Rh8Cr (space group I4/mmm, tetragonal), V_Rh^0 defect (next to 2 Cr and 10 Rh), 27-atom cell by r²SCAN → mean outward shift of the defect site's first shell of neighbours -0.019 Å, largest shift of a host atom 0.110 Å
ordered Sc0.125In0.75Al0.125N (space group C2/m, monoclinic), V_N^0 defect (site 3 of 4), 32-atom cell by r²SCAN → mean outward shift of the defect site's first shell of neighbours 0.023 Å, largest shift of a host atom 0.160 Å
SrPtO3 (space group Cmcm), neutral Pt vacancy, 30-atom cell by r²SCAN → mean outward shift of the defect site's first shell of neighbours 0.203 Å, largest shift of a host atom 0.476 Å
InAg2Zr (space group P4mm, tetragonal), In_Zr^0 defect, 32-atom cell by r²SCAN → mean outward shift of the defect site's first shell of neighbours 0.003 Å, largest shift of a host atom 0.154 Å
Pt6AuCu5 (space group Immm), neutral Cu vacancy (site 2 of 3), 36-atom cell by r²SCAN → mean outward shift of the defect site's first shell of neighbours -0.032 Å, largest shift of a host atom 0.067 Å
Sr4LiB3N6 (space group Im-3m, cubic), V_Sr^0 defect, 28-atom cell by r²SCAN → mean outward shift of the defect site's first shell of neighbours 0.112 Å, largest shift of a host atom 0.627 Å
MnYGe (space group Pnma, orthorhombic), V_Y^0 defect, 24-atom cell by r²SCAN → mean outward shift of the defect site's first shell of neighbours -0.014 Å, largest shift of a host atom 0.066 Å
Cd3SeTe2 (space group P2, monoclinic), Se_Te^0 defect (site 1 of 3), 24-atom cell by HSE → mean outward shift of the defect site's first shell of neighbours -0.123 Å, largest shift of a host atom 0.129 Å
Mg3HgZn2Te6 (space group P3m1), neutral Mg-on-Te antisite (site 4 of 6), 36-atom cell by r²SCAN → mean outward shift of the defect site's first shell of neighbours 0.246 Å, largest shift of a host atom 1.567 Å
ordered GaAs0.8Sb0.2 (space group I-4m2, tetragonal), Sb_Ga^0 defect (site 2 of 3), 30-atom cell by r²SCAN → mean outward shift of the defect site's first shell of neighbours 0.279 Å, largest shift of a host atom 0.279 Å
NbWMo2Se8 (space group Cm), neutral Se vacancy (site 4 of 8), 24-atom cell by r2SCAN+rVV10 → mean outward shift of the defect site's first shell of neighbours -0.036 Å, largest shift of a host atom 0.049 Å
SnCsF2Br (space group Cm, monoclinic), V_Sn^0 defect, 35-atom cell by GGA-PBEsol → mean outward shift of the defect site's first shell of neighbours 1.327 Å, largest shift of a host atom 2.032 Å
ZnRb2P2Se6 (space group P-1, triclinic), V_Rb^0 defect (7-fold site), 44-atom cell by GGA-PBEsol (remark: doubtful: the result may have an error that comes from the set-up or the analysis) → mean outward shift of the defect site's first shell of neighbours -0.008 Å
ordered Rb0.8K0.2H (space group R-3m, rhombohedral), V_Rb^0 defect (site 2 of 2), 40-atom cell by r²SCAN → mean outward shift of the defect site's first shell of neighbours 0.235 Å, largest shift of a host atom 0.244 Å
FeSrO6I (space group P312, trigonal), V_O^0 defect, 27-atom cell by HSE (remark: not the ground state; doubtful: two programs disagree under PBEsol) → mean outward shift of the defect site's first shell of neighbours 0.096 Å, largest shift of a host atom 0.344 Å
ordered SrPt2Ga0.5Al1.5 (space group P-4m2, tetragonal), V_Pt^0 defect (site 2 of 3), 30-atom cell by r²SCAN → mean outward shift of the defect site's first shell of neighbours -0.094 Å, largest shift of a host atom 0.128 Å
VTi2ZrN4 (space group F222, orthorhombic), neutral antisite vanadium on the Ti sublattice (site 2 of 2), 32-atom cell by GGA-PBEsol (remark: doubtful) → mean outward shift of the defect site's first shell of neighbours -0.004 Å, largest shift of a host atom 0.104 Å
SnNiFeO4 (space group Imma, orthorhombic), Ni_Sn^0 defect, 28-atom cell by r²SCAN → mean outward shift of the defect site's first shell of neighbours 0.028 Å, largest shift of a host atom 0.209 Å
Sn3Zr5S (space group P63/mcm, hexagonal), V_S^0 defect, 36-atom cell by r²SCAN → mean outward shift of the defect site's first shell of neighbours -0.059 Å, largest shift of a host atom 0.189 Å
IrBa2O6 (space group P63mc, hexagonal), V_Ba^0 defect (site 1 of 2), 54-atom cell by r²SCAN → mean outward shift of the defect site's first shell of neighbours 0.100 Å, largest shift of a host atom 0.165 Å
ordered Hf0.25Zr0.5Ti0.25N (space group P3m1, trigonal), V_N^0 defect (next to 3 Hf and 3 Zr), 32-atom cell by r²SCAN → mean outward shift of the defect site's first shell of neighbours 0.035 Å, largest shift of a host atom 0.060 Å
Cu2Pt3Ba (space group P6/mmm, hexagonal), V_Cu^0 defect, 36-atom cell by r²SCAN → mean outward shift of the defect site's first shell of neighbours 0.008 Å, largest shift of a host atom 0.146 Å
Ti4RhPd (space group P4/mmm), neutral Ti vacancy (next to 1 Pd, 4 Rh and 9 Ti), 54-atom cell by r²SCAN → mean outward shift of the defect site's first shell of neighbours -0.023 Å, largest shift of a host atom 0.096 Å
Sb2S2Se (space group C2/m, monoclinic), V_Se^0 defect, 30-atom cell by rVV10 → mean outward shift of the defect site's first shell of neighbours -0.388 Å, largest shift of a host atom 0.389 Å